First-principles data

## trigonal TlNO2 (space group P3121, No. 152), (10-10)-oriented surface, 15.9 Å thick
HSE06 results
remark: doubtful: the cells may differ in a second way, such as a distortion that only some of them made, so their differences needn't come from the stated change
calculated band-gap energy: 3.3 eV